Relaxed structures from a DFT study of interstitial Pt in Ga3AlP4 (P-43m)

They can include metastable forms and reference structures, such as a clean host or a free molecule. Learned potentials proposed many of the starting structures, and made any amorphous part.

A periodic cell (Al6Ga18P24Pt, charge +4), relaxed in r2SCAN:
49
Lattice="-5.4595 -5.4595 5.4595 -5.4595 5.4595 5.4595 -5.4595 0 -10.9189" pbc="T T T"
P -6.802 -1.358 -9.518
P -6.817 1.365 -6.81
Ga -8.382 -2.597 -5.627
Ga -8.239 2.738 -5.513
Al -5.456 0.005 -5.449
P -9.507 -4.106 -4.1
P -6.818 -1.452 -4.095
P -12.268 -1.364 -4.087
P -9.553 1.363 -4.095
P -4.085 1.356 -4.101
Ga -10.929 -2.734 -2.725
Ga -8.201 -0.007 -2.74
Ga -2.679 0.034 -2.737
Ga -10.907 2.723 -2.731
Ga -5.264 -2.584 -2.563
P -9.494 -1.426 -1.431
P -6.827 1.365 -1.397
P -3.985 -1.257 -1.266
P -12.331 1.371 -1.317
P -9.622 4.028 -1.292
Al -10.81 -0.116 -0.132
Ga -8.193 -2.737 -0.007
Al -5.468 0.04 0.018
Ga -8.171 2.724 -0.022
P -6.844 -1.355 1.328
Pt -12.261 1.371 1.345
P -12.277 -1.307 1.361
P -9.607 1.366 1.379
P -4.09 1.387 1.366
P -6.84 4.091 1.352
Ga -5.499 -2.73 2.694
Ga -2.721 0.033 2.71
Ga -5.478 2.708 2.705
Ga -10.854 -2.723 2.765
Ga -8.206 -0.068 2.766
Ga -13.768 -0.145 2.864
P -4.201 -1.258 4
P -12.235 1.369 4.045
P -6.783 -4.078 4.116
P -9.522 -1.401 4.124
P -6.869 1.386 4.064
P -4.133 4.061 4.069
Al -5.447 5.406 5.426
Ga -8.167 -2.752 5.477
Al -10.864 -0.058 5.462
Al -5.512 0.044 5.46
Ga -8.152 2.725 5.493
P -9.556 1.385 6.827
Ga -8.255 -0.074 8.177

A periodic cell (Al6Ga18P24Pt, charge +2), relaxed in r2SCAN with forces of up to 0.18 eV/Å left:
49
Lattice="-5.4595 -5.4595 5.4595 -5.4595 5.4595 5.4595 -5.4595 0 -10.9189" pbc="T T T"
P -6.841 1.31 -6.772
P -9.515 4.067 -6.827
Ga -8.024 -2.572 -5.726
Al -5.388 -0.012 -5.459
Al -10.92 -0.004 -5.436
Ga -8.185 2.698 -5.437
P -9.892 -4.027 -4.106
P -9.529 1.338 -4.096
P -4.041 1.324 -4.082
P -12.264 4.074 -4.067
P -6.802 -1.345 -4.024
Pt -7.914 -3.478 -3.398
Ga -10.875 2.69 -2.766
Ga -8.207 0.023 -2.671
Ga -2.662 -0.014 -2.742
Ga -5.39 2.65 -2.709
Ga -11.069 -2.634 -2.626
P -12.238 1.338 -1.422
P -6.769 -4.008 -1.305
P -9.581 -1.348 -1.32
P -4.011 -1.32 -1.326
P -6.79 1.345 -1.347
P -9.547 4.006 -1.312
Al -5.436 -0.006 0.019
Ga -8.124 2.68 0.042
Ga -8.209 -2.69 0.056
Al -10.927 0.029 0.053
P -12.191 -1.474 1.363
P -6.803 -1.356 1.374
P -9.493 1.334 1.39
P -4.068 1.359 1.362
P -6.778 4.08 1.363
Ga -5.462 -2.741 2.703
Ga -2.717 0.008 2.708
Ga -5.422 2.705 2.73
Ga -8.136 -0.016 2.758
Ga -10.703 2.728 2.78
Ga -13.425 -0.323 2.927
P -6.802 -4.082 4.084
P -9.513 -1.394 4.075
P -4.127 -1.337 4.055
P -6.791 1.363 4.104
Al -5.511 5.357 5.37
Ga -8.18 -2.746 5.461
Al -10.847 -0.061 5.453
Ga -8.149 2.713 5.463
P -6.874 -1.336 6.822
P -9.554 1.387 6.806
Ga -8.229 0.016 8.173

A periodic cell (Al6Ga18P24Pt, charge +2, atomic moments summing to 1.2 μB), relaxed in r2SCAN:
49
Lattice="-5.4595 -5.4595 5.4595 -5.4595 5.4595 5.4595 -5.4595 0 -10.9189" pbc="T T T"
P -6.835 1.332 -6.813
P -9.519 4.064 -6.833
Ga -8.177 -2.735 -5.694
Al -5.399 0.022 -5.5
Ga -8.188 2.687 -5.463
Al -10.919 -0.006 -5.438
P -9.695 -4.088 -4.062
P -4.077 1.329 -4.067
P -9.549 1.359 -4.095
P -12.268 4.084 -4.085
P -6.81 -1.26 -4.048
Pt -7.645 -3.318 -3.286
Ga -10.913 2.706 -2.762
Ga -10.999 -2.68 -2.672
Ga -2.674 -0.004 -2.73
Ga -8.222 0.055 -2.667
Ga -5.422 2.683 -2.708
P -12.256 1.317 -1.422
P -9.571 -1.354 -1.327
P -4.032 -1.33 -1.315
P -6.795 1.362 -1.342
P -9.565 4.019 -1.322
P -6.812 -4.074 -1.227
Al -10.93 0.018 0.04
Al -5.453 -0.004 0.024
Ga -8.126 2.706 0.028
Ga -8.22 -2.686 0.085
P -12.233 -1.453 1.346
P -6.803 -1.361 1.388
P -9.479 1.327 1.365
P -4.078 1.356 1.365
P -6.794 4.082 1.377
Ga -5.458 -2.753 2.716
Ga -13.618 -0.263 2.747
Ga -2.714 -0.001 2.706
Ga -10.67 2.732 2.749
Ga -5.436 2.703 2.735
Ga -8.141 -0.019 2.765
P -6.796 -4.097 4.097
P -9.516 -1.397 4.084
P -4.119 -1.338 4.059
P -6.799 1.359 4.108
Al -5.463 5.383 5.398
Ga -8.174 -2.757 5.461
Al -10.837 -0.076 5.483
Ga -8.152 2.703 5.477
P -6.838 -1.37 6.811
P -9.542 1.365 6.821
Ga -8.2 -0.028 8.161

A periodic cell (Al6Ga18P24Pt), relaxed in r2SCAN with forces of up to 0.16 eV/Å left:
49
Lattice="-5.4595 -5.4595 5.4595 -5.4595 5.4595 5.4595 -5.4595 0 -10.9189" pbc="T T T"
P -6.828 1.35 -6.835
Ga -8.225 -2.567 -5.461
Al -5.45 0.025 -5.457
Ga -8.181 2.692 -5.47
P -6.803 -1.318 -4.082
P -9.552 1.363 -4.099
P -9.754 -4.051 -4.017
Ga -10.886 2.785 -2.77
Ga -10.97 -2.636 -2.651
Ga -8.175 0.028 -2.729
Ga -2.729 -0.021 -2.74
Ga -5.408 2.712 -2.671
P -12.193 1.327 -1.494
P -15.001 -1.359 -1.37
P -9.492 -1.368 -1.363
P -4.098 -1.377 -1.374
P -6.813 1.363 -1.347
P -9.557 4.065 -1.322
Ga -8.165 -2.735 0.023
Al -10.82 -0.017 -0.015
Al -5.45 -0.014 0
Ga -8.169 2.711 0.027
Pt -13.231 0.557 0.523
P -12.209 -1.476 1.346
P -4.092 1.365 1.347
P -9.537 -4.094 1.37
P -6.812 -1.362 1.375
P -9.523 1.358 1.386
P -6.814 4.091 1.362
Ga -5.46 -2.742 2.718
Ga -8.163 0.001 2.743
Ga -2.712 0.009 2.689
Ga -10.927 2.714 2.715
Ga -5.446 2.73 2.728
Ga -13.678 0.001 2.878
P -4.109 -1.331 4.047
P -6.831 -4.102 4.064
P -9.523 -1.358 4.112
P -12.256 1.369 4.136
P -6.811 1.369 4.097
Al -5.479 -5.448 5.447
Ga -8.193 2.718 5.446
Ga -8.17 -2.75 5.451
Al -10.901 -0.009 5.473
Al -5.459 0.005 5.459
P -6.828 -1.369 6.797
P -9.556 1.37 6.815
P -6.833 4.088 6.792
Ga -8.181 -0.002 8.139

A periodic cell (Al6Ga18P24Pt, charge -2), relaxed in r2SCAN with forces of up to 0.13 eV/Å left:
49
Lattice="-5.4595 -5.4595 5.4595 -5.4595 5.4595 5.4595 -5.4595 0 -10.9189" pbc="T T T"
Ga -8.154 -0.011 -8.199
P -6.83 1.369 -6.813
Ga -8.184 -2.702 -5.465
Al -10.914 0.004 -5.451
Al -5.458 0.003 -5.47
Ga -8.184 2.759 -5.466
P -12.308 -1.296 -4.063
P -6.818 -1.342 -4.086
P -4.041 1.307 -4.088
P -9.54 1.371 -4.113
P -9.642 -3.932 -4.004
Ga -10.851 2.856 -2.833
Ga -13.68 0.035 -2.684
Ga -8.216 -0.009 -2.728
Ga -2.67 -0.029 -2.724
Ga -10.99 -2.591 -2.625
Ga -5.369 2.572 -2.621
P -12.196 1.511 -1.463
P -6.808 -4.082 -1.37
P -4.073 -1.385 -1.376
P -9.529 4.163 -1.404
P -9.572 -1.302 -1.289
P -6.842 1.305 -1.318
Ga -8.197 -2.741 -0.002
Al -16.262 0.03 -0.023
Pt -13.643 -0.015 0.019
Al -11.027 0.019 0.023
Al -5.453 -0.047 -0.004
Ga -8.229 2.722 -0.038
P -1.339 -1.304 1.284
P -4.072 1.306 1.317
P -6.831 4.04 1.318
P -6.835 -1.382 1.366
P -9.587 1.362 1.351
P -12.167 -1.509 1.484
Ga -5.538 2.578 2.624
Ga -5.469 -2.723 2.733
Ga -13.615 0.033 2.668
Ga -8.24 -0.023 2.714
Ga -10.907 2.733 2.725
P -4.2 3.964 3.978
P -6.79 -4.099 4.103
P -9.536 -1.415 4.133
P -4.096 -1.339 4.081
P -6.873 1.307 4.087
Ga -8.145 -2.741 5.491
Al -10.918 -0.01 5.454
Ga -8.176 2.718 5.458
P -9.576 1.38 6.823

A periodic cell (Al6Ga18P24Pt, charge -1, atomic moments summing to 0.5 μB), relaxed in r2SCAN with forces of up to 0.11 eV/Å left:
49
Lattice="-5.4595 -5.4595 5.4595 -5.4595 5.4595 5.4595 -5.4595 0 -10.9189" pbc="T T T"
Ga -8.168 -0.009 -8.199
P -6.828 1.361 -6.82
Ga -8.188 -2.697 -5.463
Al -10.913 0.003 -5.46
Al -5.457 0.002 -5.465
Ga -8.183 2.729 -5.463
P -12.293 -1.326 -4.082
P -6.816 -1.348 -4.087
P -4.055 1.326 -4.095
P -9.545 1.365 -4.105
P -9.625 -3.981 -4.022
Ga -10.867 2.819 -2.812
Ga -5.449 -2.721 -2.734
Ga -8.204 -0.007 -2.73
Ga -2.687 -0.018 -2.727
Ga -10.974 -2.63 -2.644
Ga -5.384 2.607 -2.637
P -6.807 -4.078 -1.367
P -4.078 -1.373 -1.376
P -12.216 1.463 -1.441
P -9.54 4.131 -1.386
P -9.561 -1.321 -1.314
P -6.841 1.32 -1.328
Ga -8.192 -2.733 -0.002
Al -16.312 0.02 -0.022
Pt -13.645 -0.033 0.023
Al -10.979 0.013 0.021
Al -5.456 -0.037 -0.003
Ga -8.217 2.726 -0.023
P -1.35 -1.325 1.308
P -4.074 1.323 1.325
P -6.829 4.067 1.329
P -6.834 -1.372 1.368
P -9.574 1.368 1.359
P -12.182 -1.474 1.464
Ga -5.523 2.615 2.64
Ga -5.468 -2.721 2.73
Ga -13.621 0.02 2.715
Ga -8.224 -0.014 2.719
P -4.179 4 3.993
P -6.802 -4.093 4.096
P -9.539 -1.39 4.122
P -4.098 -1.347 4.079
P -6.857 1.326 4.091
Ga -8.157 -2.735 5.477
Al -10.916 -0.001 5.455
Ga -8.181 2.727 5.454
P -9.571 1.386 6.819
Ga -8.212 0.022 8.193

A periodic cell (Al6Ga18P24Pt, charge +1, atomic moments summing to 0.6 μB), relaxed in r2SCAN with forces of up to 0.17 eV/Å left:
49
Lattice="-5.4595 -5.4595 5.4595 -5.4595 5.4595 5.4595 -5.4595 0 -10.9189" pbc="T T T"
P -6.847 1.391 -6.885
Ga -8.194 -2.732 -5.483
Al -5.495 0.076 -5.502
Ga -8.247 2.727 -5.55
P -9.623 -4.071 -4.159
P -6.863 -1.28 -4.162
P -9.564 1.389 -4.119
P -4.12 1.373 -4.098
Ga -5.293 -2.448 -2.913
Ga -10.955 -2.711 -2.776
Ga -2.707 0.04 -2.76
Ga -10.964 2.718 -2.776
Ga -8.203 0.049 -2.745
Ga -5.463 2.715 -2.721
P -9.573 -1.353 -1.428
P -4.055 -1.309 -1.357
P -12.318 1.372 -1.408
P -6.835 1.374 -1.368
P -9.638 4.081 -1.368
P -7.016 -4.211 -1.096
Al -10.93 0.017 -0.103
Al -0.044 0.007 -0.053
Ga -8.165 2.809 -0.069
Al -5.469 0.025 -0.001
Ga -8.29 -2.623 0.051
P -12.289 -1.416 1.329
P -1.38 -1.357 1.331
P -9.444 1.308 1.282
P -6.804 -1.361 1.355
P -4.096 1.37 1.356
P -6.834 4.07 1.388
Pt -11.506 0.722 2.403
Ga -13.872 -0.08 2.624
Ga -5.447 -2.726 2.713
Ga -8.138 -0.017 2.745
Ga -2.743 -0.011 2.702
Ga -5.467 2.705 2.725
P -6.829 -4.067 4.058
P -9.556 -1.364 4.091
P -4.098 -1.358 4.08
P -6.818 1.366 4.098
Ga -8.194 -2.734 5.444
Al -5.46 -0.002 5.447
Ga -8.188 2.719 5.444
Al -10.9 -0.041 5.518
P -6.84 -1.351 6.796
P -9.552 1.378 6.811
Ga -8.204 0.002 8.152
P -9.583 -1.341 9.511

A periodic cell (Al6Ga18P24Pt, charge +3, atomic moments summing to 0.7 μB), relaxed in r2SCAN:
49
Lattice="-5.4595 -5.4595 5.4595 -5.4595 5.4595 5.4595 -5.4595 0 -10.9189" pbc="T T T"
P -6.829 -1.379 -9.495
P -6.851 1.361 -6.78
Ga -8.423 -2.643 -5.558
Al -5.464 -0.009 -5.453
Ga -8.249 2.753 -5.477
P -9.656 -4.1 -4.088
P -6.818 -1.458 -4.096
P -9.557 1.365 -4.068
Ga -2.685 0.035 -2.76
Ga -11.001 -2.726 -2.706
Ga -8.188 -0.018 -2.735
Ga -10.919 2.716 -2.691
P -9.516 -1.427 -1.436
P -6.792 1.361 -1.419
P -3.984 -1.278 -1.296
P -12.333 1.362 -1.275
P -9.595 4.029 -1.288
Al -10.758 -0.08 -0.083
Ga -8.179 -2.745 -0.048
Al -5.45 0.03 0.001
Ga -8.104 2.729 -0.03
P -9.542 -4.097 1.333
P -6.817 -1.379 1.306
P -6.803 4.112 1.34
P -12.28 -1.291 1.36
Pt -12.257 1.361 1.352
P -9.468 1.359 1.356
P -4.091 1.382 1.365
Ga -10.851 -2.706 2.735
Ga -5.489 -2.738 2.693
Ga -8.139 -0.057 2.744
Ga -2.739 0.028 2.729
Ga -5.468 2.718 2.713
Ga -13.837 -0.095 2.802
Ga -10.677 2.831 2.827
P -4.198 -1.281 4.029
P -12.229 1.363 3.999
P -6.812 -4.076 4.096
P -9.503 -1.381 4.09
P -6.839 1.384 4.083
P -4.148 4.077 4.097
Al -10.856 -0.039 5.426
Al -5.514 5.409 5.44
Ga -8.179 -2.74 5.47
Al -5.503 0.041 5.481
Ga -8.158 2.718 5.496
P -6.842 -1.346 6.843
P -9.555 1.375 6.827
Ga -8.26 -0.054 8.211

A periodic cell (Al6Ga18P24Pt, charge +2), relaxed in r2SCAN with forces of up to 0.15 eV/Å left:
49
Lattice="-5.4595 -5.4595 5.4595 -5.4595 5.4595 5.4595 -5.4595 0 -10.9189" pbc="T T T"
Ga -8.162 -0.02 -8.205
P -6.824 1.354 -6.824
P -9.547 4.09 -6.788
Ga -8.173 -2.701 -5.452
Al -5.451 -0.013 -5.479
Al -10.786 0.105 -5.526
Ga -8.122 2.76 -5.45
Al -10.91 5.456 -5.438
P -9.521 -4.089 -4.116
P -6.807 -1.354 -4.107
P -9.48 1.416 -4.098
P -12.265 4.099 -4.101
P -11.959 -1.183 -3.931
Ga -2.736 -0.045 -2.794
Ga -5.483 2.631 -2.767
Ga -10.871 2.757 -2.762
Ga -8.168 -0.003 -2.75
Ga -10.836 -2.819 -2.647
Ga -13.695 0.1 -2.533
P -6.83 -4.031 -1.396
P -4.081 -1.357 -1.394
P -9.525 -1.345 -1.361
P -6.825 1.346 -1.365
P -9.529 4.118 -1.391
P -12.21 1.422 -1.339
Ga -8.194 -2.722 -0.007
Al -10.865 0.016 0.005
Al -5.476 -0.049 -0.028
Ga -8.177 2.75 -0.049
P -9.536 -4.106 1.333
P -6.836 -1.372 1.34
P -9.529 1.42 1.326
P -6.816 4.079 1.331
P -12.232 -1.327 1.367
P -4.141 1.286 1.371
Ga -8.139 0.078 2.64
Ga -5.505 -2.69 2.727
Ga -13.614 0.009 2.724
Ga -10.894 2.749 2.702
Ga -5.419 2.765 2.69
P -6.795 -4.159 4.022
P -9.612 -1.225 3.964
P -4.068 -1.384 4.065
P -6.776 1.401 4.051
Ga -8.355 -3.031 5.269
Al -11.018 0.017 5.418
Ga -8.139 2.778 5.406
Pt -8.419 -0.713 5.975
P -9.509 1.42 6.792

A periodic cell (Al6Ga18P24Pt, charge +2), relaxed in r2SCAN with forces of up to 0.18 eV/Å left:
49
Lattice="-5.4595 -5.4595 5.4595 -5.4595 5.4595 5.4595 -5.4595 0 -10.9189" pbc="T T T"
P -6.82 -1.365 -9.542
Ga -8.038 0.05 -8.167
P -6.794 1.466 -6.803
P -9.406 -1.182 -6.66
Al -5.479 0.027 -5.468
Ga -8.169 -2.821 -5.444
Al -10.949 0.098 -5.406
Ga -8.211 2.765 -5.441
Al -10.905 5.436 -5.428
P -9.56 -4.103 -4.078
P -12.255 -1.364 -4.104
P -6.872 -1.311 -4.116
P -9.569 1.432 -4.064
Ga -2.752 -0.018 -2.763
Ga -10.884 -2.698 -2.746
Ga -5.532 -2.683 -2.749
Ga -13.61 -0.054 -2.722
Ga -8.222 0.035 -2.738
Ga -10.922 2.765 -2.699
P -6.828 -4.089 -1.38
P -4.112 -1.366 -1.406
P -15.016 -1.347 -1.36
P -9.563 -1.329 -1.377
P -12.28 1.36 -1.388
P -6.876 1.43 -1.385
P -9.571 4.129 -1.354
Ga -8.236 -2.783 -0.061
Al -5.416 0.076 -0.149
Al -10.939 0.009 -0.004
Ga -8.233 2.76 0.015
P -7.093 -1.124 1.199
P -9.643 1.439 1.348
P -9.571 -4.079 1.373
P -12.293 -1.342 1.367
P -4.119 1.43 1.392
P -6.843 4.109 1.351
Pt -5.159 -0.754 2.295
Ga -10.929 -2.7 2.705
Ga -13.654 -0.005 2.737
Ga -5.376 -3.085 2.794
Ga -8.331 0.131 2.764
Ga -5.501 2.791 2.757
P -6.878 -4.155 4.15
P -9.577 -1.368 4.089
P -6.865 1.416 4.111
Ga -8.167 -2.673 5.444
Al -10.947 -0.019 5.438
Ga -8.224 2.78 5.479
P -9.489 1.267 6.779

A periodic cell (Al6Ga18P24Pt, charge +1, atomic moments summing to 0.6 μB), relaxed in r2SCAN with forces of up to 0.24 eV/Å left:
49
Lattice="-5.4595 -5.4595 5.4595 -5.4595 5.4595 5.4595 -5.4595 0 -10.9189" pbc="T T T"
P -6.827 -1.369 -9.536
Ga -8.17 -0.029 -8.147
P -9.517 -1.387 -6.783
P -6.828 1.351 -6.806
P -9.558 4.094 -6.814
Al -5.473 -0.033 -5.459
Ga -8.236 2.684 -5.472
Ga -8.164 -2.749 -5.419
Al -10.868 5.44 -5.389
P -9.538 -4.091 -4.058
P -6.828 -1.373 -4.07
P -9.587 1.334 -4.093
P -4.12 1.339 -4.101
P -12.23 -1.376 -3.998
Ga -2.768 -0.059 -2.757
Ga -5.579 2.671 -2.793
Ga -10.886 -2.756 -2.663
Ga -5.486 -2.729 -2.702
Ga -13.634 -0.015 -2.685
Ga -8.223 -0.03 -2.735
Ga -10.926 2.707 -2.725
P -4.099 -1.388 -1.354
P -6.865 1.319 -1.361
P -9.568 4.081 -1.378
P -9.558 -1.372 -1.337
P -12.284 1.359 -1.344
Ga -8.219 -2.761 -0.019
Al -10.95 -0.038 0.004
Al -5.436 0.005 -0.02
Ga -8.211 2.719 -0.037
P -12.351 -1.393 1.326
P -6.804 -1.397 1.301
P -9.614 1.39 1.335
P -4.13 1.318 1.429
P -6.85 4.058 1.351
Ga -8.117 0.212 2.616
Ga -5.307 -2.768 2.746
Ga -13.654 -0.027 2.733
Ga -5.462 2.771 2.742
Pt -7.788 -2.104 3.453
P -9.813 -1.318 4.022
P -6.772 -4.224 4.058
P -12.304 1.35 4.091
P -6.792 1.408 4.109
Al -10.981 0.043 5.522
Al -5.483 -0.042 5.453
Ga -8.175 2.744 5.463
Ga -8.039 -2.912 5.735
P -9.504 1.33 6.811

A periodic cell (Al6Ga18P24Pt, charge +1, atomic moments summing to 0.6 μB), relaxed in r2SCAN with forces of up to 0.31 eV/Å left:
49
Lattice="-5.4595 -5.4595 5.4595 -5.4595 5.4595 5.4595 -5.4595 0 -10.9189" pbc="T T T"
P -6.798 -1.353 -9.515
Ga -8.183 -0.006 -8.175
P -9.515 -1.341 -6.764
P -6.836 1.379 -6.831
P -9.557 4.102 -6.808
Al -5.492 0.008 -5.474
Ga -8.2 2.725 -5.463
Ga -8.178 -2.733 -5.448
Al -10.91 0.015 -5.436
P -9.591 -4.062 -4.113
P -6.844 -1.347 -4.106
P -9.549 1.377 -4.077
P -4.149 1.357 -4.068
Ga -10.984 -2.717 -2.767
Ga -2.694 0.033 -2.782
Ga -13.653 -0.002 -2.716
Ga -8.19 0.001 -2.721
Ga -10.915 2.722 -2.709
P -9.638 -1.338 -1.416
P -12.292 1.375 -1.36
P -6.838 1.416 -1.392
P -4.005 -1.346 -1.346
P -9.569 4.103 -1.349
Pt -6.119 -2.183 -0.336
Ga -8.443 -2.869 -0.161
Al -5.383 0.172 -0.055
Al -10.947 0.023 0
Al -0.009 -0.007 0.007
Ga -8.172 2.765 -0.01
P -12.299 -1.352 1.345
P -9.533 1.38 1.335
P -4.065 1.406 1.407
P -6.81 4.098 1.365
P -6.708 -1.248 1.623
Ga -13.756 -0.035 2.645
Ga -10.918 2.74 2.622
Ga -10.945 -2.673 2.73
Ga -8.252 0.082 2.797
Ga -5.462 2.748 2.755
Ga -5.387 -2.747 2.852
P -12.261 1.241 4
P -6.835 -4.108 4.114
P -9.553 -1.364 4.106
P -6.81 1.385 4.123
Ga -8.179 -2.719 5.457
Al -10.902 -0.006 5.478
Ga -8.136 2.742 5.514
P -6.847 -1.34 6.806
P -9.547 1.376 6.847

A periodic cell (Al6Ga18P24Pt), relaxed in r2SCAN with forces of up to 0.21 eV/Å left:
49
Lattice="-5.4595 -5.4595 5.4595 -5.4595 5.4595 5.4595 -5.4595 0 -10.9189" pbc="T T T"
P -6.816 -1.322 -9.524
Pt -5.047 0.436 -7.824
P -6.959 1.429 -6.76
Ga -8.103 -2.598 -5.522
Al -10.914 -5.395 -5.447
Al -5.476 0.043 -5.388
Ga -8.239 2.835 -5.4
P -9.463 -3.992 -4.241
P -9.557 1.388 -4.097
P -6.81 -1.323 -4.047
Ga -5.429 -2.691 -2.71
Ga -10.911 -2.586 -2.744
Ga -13.666 0.033 -2.71
Ga -8.189 0.049 -2.72
Ga -2.729 0.043 -2.713
Ga -10.904 2.721 -2.705
P -4.078 -1.328 -1.35
P -12.283 1.378 -1.361
P -6.803 1.39 -1.366
P -6.785 -4.045 -1.338
P -9.536 -1.303 -1.342
P -9.524 4.01 -1.278
Ga -8.191 -2.703 0.002
Al -10.907 0.048 0.016
Al -5.46 0.02 0.001
Ga -8.099 2.729 0.076
P -4.119 1.41 1.35
P -9.539 -4.055 1.385
P -12.243 -1.345 1.378
P -6.826 -1.337 1.368
P -9.539 1.394 1.389
P -6.796 4.154 1.399
Ga -5.471 -2.705 2.74
Ga -13.529 0.039 2.732
Ga -8.179 0.024 2.744
Ga -2.779 0.055 2.731
Ga -5.453 2.76 2.748
Ga -10.89 -2.702 2.752
P -6.835 -4.059 4.105
P -9.548 -1.322 4.112
P -4.117 -1.325 4.082
P -6.825 1.399 4.101
Ga -8.197 -2.7 5.461
Al -10.895 0.046 5.482
Al -5.465 0.032 5.458
Ga -8.176 2.768 5.477
P -6.855 -1.311 6.817
P -9.547 1.408 6.846
P -9.579 -1.321 9.565

A periodic cell (Al6Ga18P24Pt), relaxed in r2SCAN:
49
Lattice="-5.4595 -5.4595 5.4595 -5.4595 5.4595 5.4595 -5.4595 0 -10.9189" pbc="T T T"
Ga -8.165 -0.039 -8.155
P -9.512 -1.398 -6.795
P -6.817 1.337 -6.811
P -9.549 4.07 -6.816
Al -5.456 -0.032 -5.452
Ga -8.209 2.678 -5.465
Ga -8.168 -2.758 -5.429
Al -10.88 5.428 -5.416
P -9.538 -4.113 -4.071
P -6.825 -1.383 -4.079
P -9.582 1.318 -4.108
P -4.096 1.34 -4.096
P -12.276 4.075 -4.076
P -12.268 -1.397 -4.042
Ga -10.908 -2.762 -2.704
Ga -5.481 -2.742 -2.71
Ga -2.737 -0.059 -2.739
Ga -13.629 -0.033 -2.697
Ga -8.22 -0.04 -2.737
Ga -10.921 2.691 -2.73
Ga -5.518 2.686 -2.74
P -9.566 -1.394 -1.36
P -4.1 -1.39 -1.362
P -6.864 1.322 -1.382
P -9.56 4.066 -1.376
P -12.281 1.344 -1.349
Ga -8.193 -2.765 -0.035
Al -10.943 -0.051 -0.004
Al -5.445 0.013 -0.03
Ga -8.194 2.709 -0.025
P -6.751 -1.415 1.234
P -12.314 -1.408 1.346
P -9.61 1.378 1.325
P -4.119 1.297 1.423
P -6.838 4.061 1.352
Ga -5.304 -2.79 2.715
Ga -13.646 -0.043 2.726
Ga -8.233 0.173 2.704
Ga -5.461 2.738 2.731
Pt -7.66 -2.085 3.314
P -6.789 -4.229 4.107
P -12.296 1.327 4.078
P -6.814 1.4 4.105
P -9.732 -1.417 4.169
Al -5.497 -0.057 5.434
Al -10.951 0.019 5.495
Ga -8.179 2.742 5.466
Ga -8.211 -2.798 5.628
P -9.495 1.31 6.806

A periodic cell (Al6Ga18P24Pt, charge -1, atomic moments summing to 0.5 μB), relaxed in r2SCAN with forces of up to 0.11 eV/Å left:
49
Lattice="-5.4595 -5.4595 5.4595 -5.4595 5.4595 5.4595 -5.4595 0 -10.9189" pbc="T T T"
P -6.847 1.351 -6.876
Ga -8.226 -2.707 -5.495
Al -5.479 0.008 -5.495
Ga -8.267 2.667 -5.536
P -9.58 -4.062 -4.131
P -6.864 -1.333 -4.136
P -9.612 1.345 -4.121
P -4.13 1.363 -4.116
Ga -5.49 -2.659 -2.756
Ga -8.224 0.012 -2.751
Ga -2.739 0.01 -2.775
Ga -10.947 2.727 -2.753
Ga -5.487 2.729 -2.76
Ga -10.942 -2.714 -2.745
P -9.635 -1.292 -1.381
P -4.104 -1.33 -1.389
P -12.323 1.384 -1.38
P -6.844 1.365 -1.401
P -9.583 4.133 -1.43
P -6.986 -3.946 -1.276
Ga -8.127 2.858 -0.113
Al -5.491 0.009 -0.031
Al -10.956 0.054 0.029
Ga -8.328 -2.579 0.07
P -9.465 1.485 1.238
P -12.363 -1.424 1.287
P -1.373 -1.36 1.332
P -6.798 4.159 1.313
P -6.843 -1.323 1.368
P -4.125 1.352 1.351
Ga -5.481 -2.731 2.691
Ga -2.753 -0.01 2.695
Ga -13.668 0.053 2.7
Ga -8.21 0.051 2.705
Pt -10.978 0.234 2.728
Ga -5.488 2.745 2.68
P -4.121 4.092 4.046
P -6.815 -4.113 4.06
P -9.525 -1.414 4.1
P -4.134 -1.357 4.061
P -6.846 1.403 4.075
Al -5.508 0.003 5.425
Al -10.941 0.064 5.372
Ga -8.208 2.754 5.433
Ga -8.169 -2.791 5.466
P -6.848 -1.369 6.804
P -9.568 1.383 6.781
Ga -8.212 0.017 8.157
Al -10.918 0.002 10.892

A periodic cell (Al6Ga18P24Pt, charge -1, atomic moments summing to 0.3 μB), relaxed in r2SCAN with forces of up to 0.20 eV/Å left:
49
Lattice="-5.4595 -5.4595 5.4595 -5.4595 5.4595 5.4595 -5.4595 0 -10.9189" pbc="T T T"
Ga -8.224 -0.045 -8.122
P -9.576 -1.4 -6.772
P -6.84 1.347 -6.815
P -9.556 4.087 -6.793
Al -5.5 -0.027 -5.464
Ga -8.191 2.707 -5.454
Ga -8.229 -2.779 -5.43
P -9.581 -4.125 -4.063
P -6.867 -1.391 -4.102
P -4.153 1.347 -4.122
P -9.567 1.364 -4.097
P -12.272 -1.31 -4.044
Ga -2.765 -0.033 -2.827
Ga -10.942 -2.762 -2.722
Ga -8.223 -0.011 -2.74
Ga -10.948 2.702 -2.729
Ga -5.465 2.707 -2.71
P -6.87 -4.114 -1.369
P -9.583 -1.387 -1.375
P -4.165 -1.445 -1.36
P -6.867 1.348 -1.378
P -9.59 4.07 -1.362
P -12.307 1.357 -1.34
Pt -3.157 0.696 -0.42
Ga -8.247 -2.769 -0.017
Al -5.567 -0.052 0.009
Al -10.945 -0.025 -0.005
Ga -8.222 2.707 -0.029
P -6.917 -1.392 1.349
P -9.59 1.36 1.326
P -6.851 4.076 1.329
P -12.295 -1.389 1.374
P -1.397 -1.378 1.378
P -4.271 1.224 1.553
Ga -5.428 -2.637 2.643
Ga -13.676 -0.034 2.74
Ga -8.21 0.039 2.7
Ga -10.978 2.683 2.693
Ga -5.497 2.799 2.753
P -6.632 -4.127 3.955
P -9.601 -1.274 4.056
P -6.831 1.359 4.084
Ga -8.074 -2.47 5.352
Ga -8.202 2.701 5.45
Al -10.949 0.023 5.472
Al -5.469 0.012 5.454
Al -5.474 5.444 5.469
P -9.553 1.352 6.817
Ga -8.23 0.013 8.226
